1. BaO [P63mc]: hybrid DFT (HSE06) calculated band-gap energy 3.54 eV [experimental value: BaO (Fm-3m): band gap 4.2 eV (single crystal)]
2. In2GaNAs2 [Imm2]: PET-OMAD-S (machine-learned potential) enthalpy of formation -0.05 eV per atom
3. tetragonal GaCuRu [P4/nmm]: DFT (PBEsol) bulk modulus K 185 GPa
4. tetragonal NbNaCs₂Se₄ [I-42m]: DFT (r2SCAN) lowest zone-center optical phonon frequency (negative if imaginary) 32.44 1/cm
5. hexagonal ZnHf₂C [P6₃/mmc]: DFT (r2SCAN) enthalpy of formation -0.63 eV per atom
6. orthorhombic PtNa₂P₂ [Cmcm]: PET-OMAD-S (machine-learned potential) lowest zone-center optical phonon frequency (negative if imaginary) 26.29 1/cm
7. cubic Ni₇Ge [Fm-3m], +1.2% biaxial strain in the (001) plane: DFT (PBEsol) lowest zone-center optical phonon frequency (negative if imaginary) 111.2 1/cm
8. tetragonal Zn₄Cu₆VTa [I4/mmm], +2.4% shear strain between [110] and [001]: DFT (r2SCAN) average distance from each atom to its closest neighbor 2.566 Å, minimum first-shell distance around Ta 2.656 Å, first-shell Ta bond distance (max.) 2.713 Å
9. MoRu [Pmmn]: PBEsol+DMFT maximum PM-phase persistent d-shell moment 0.098 μ_B, largest unscreened (instantaneous) d-shell local moment 1.772 μ_B, quasiparticle mass enhancement factor m*/mb 1.149
10. trigonal BiTeF [P3m1]: rVV10 cell volume per atom 25.8 Å3/atom
11. SrNiH6 [R-3m]: DFT (PBEsol) hole effective mass (harmonic mean over directions) 0.528 m0, isotropic shear modulus μ (Hill approximation) 25.81 GPa, VRH Young's modulus 63.99 GPa, elastic constant C11 82.53 GPa, elastic constant C12 19.51 GPa
12. tetragonal SnIn₂ZnN₄ [I-4]: DFT (PBEsol) bulk modulus K 141 GPa
13. AlBP2 [P3m1], at 5 GPa: PBEsol on HSE06 bands with spin–orbit coupling mean mobility of electrons over crystal directions at room temperature 707.2 cm²/Vs, in-plane (basal) electron mobility at room temperature 635.4 cm²/Vs, electron mobility along the c axis at room temperature 850.8 cm²/Vs, isotropically averaged hole mobility (T = 300 K) 342.7 cm²/Vs, basal-plane μp at room temperature 418.1 cm²/Vs, 300 K hole mobility along the crystallographic c axis 192.1 cm²/Vs
14. TaTe4 [P4/mcc]: PET-OMAD-S (machine-learned potential) (remark: without LO-TO splitting) highest-frequency Γ mode without LO–TO splitting 183 1/cm
15. orthorhombic InMgIBrCl [Pmmm]: TPSSh cell volume per atom 30.5 Å3/atom
16. CeIr [P63/mmc]: PET-OMat-S (machine-learned potential) isotropic shear modulus μ (Hill approximation) 29.26 GPa, VRH Young's modulus 80.75 GPa, elastic constant C11 149.4 GPa, elastic constant C12 106.9 GPa, elastic constant C13 75.87 GPa, elastic constant C33 192.1 GPa
17. hexagonal ZnCuHf₄N₂ [P-6m2], on the lattice of Hf4AuZnN2: MS-PBEl electronic density of states near the Fermi level (within about 0.2 eV) 0.581 states/eV per atom
18. cubic RuNb₃ [Fm-3m], at 10 GPa: DFT (r2SCAN) cell volume per atom 15.9 Å3/atom
19. wurtzite beryllium selenide: DFT (r2SCAN) unit-cell parameter a 3.643 Å, c lattice constant 6.010 Å, density 4.231 g/cm³, average distance from each atom to its closest neighbor 2.236 Å, minimum first-shell distance around Se 2.236 Å, first-shell Se bond distance (max.) 2.246 Å [experimental value: BeSe (sphalerite, F-43m): density 4.315 g/cm³]
20. tetragonal CuAuSrGe₂ [I-4m2]: optB88-vdW cell volume per atom 20.5 Å3/atom
21. orthorhombic Ag₅CuPt₂La₄ [Fmm2]: DFT (r2SCAN) density 9.031 g/cm³, average distance from each atom to its closest neighbor 2.810 Å, unit-cell parameter a 7.529 Å, unit-cell parameter b 9.470 Å, c lattice constant 15.97 Å, mean Cu–neighbor distance (3 nearest neighbors) 2.562 Å
22. PbSn4SeTe4 [I4mm], +2% biaxial strain in the (100) plane: r2SCANh calculated minimum direct band gap 0.693 eV
23. BaSn2S3 [C2/c]: PET-OMat-S (machine-learned potential) (remark: without LO-TO splitting) highest-frequency Γ mode without LO–TO splitting 285 1/cm
24. rhombohedral zinc metatitanate (ZnTiO₃) [R3c], on the lattice of ZnSnO3: hybrid DFT (HSE06) calculated band-gap energy 4.67 eV [experimental value: unstrained ZnTiO3 (R-3): band gap 3.06 eV]